Crystal  Case  Theory  Remark  O K-edge NEXAFS onset shift referenced to the same atom without the defect [eV]  O K-edge XAS spectral centroid relative to that of the same atom in the absence of the defect [eV]
amorphous InGaZnO4 of low density (5.24 g/cm³)  O atom (of a hydroxyl; neighbours Ga at 1.96 Å (which has 4 O), Zn at 2.04 Å (5 O), In at 2.52 Å (6 O); H at 0.984 Å; 0.98 Å from the defect) at interstitial H (charge +1; as a hydroxyl; nearest metals Ga at 2.4 Å, Zn at 2.5 Å, In at 2.9 Å, Zn at 2.9 Å and Zn at 3.0 Å)  r2SCAN with a full core hole  such values missed their lab check; a learned potential made the glass; includes a lasting rearrangement of the glass  1.73  0.76